Calculated properties

r2SCAN predicts that LaZnAl2Ge (I4mm) has a formation energy of -0.5 eV per atom.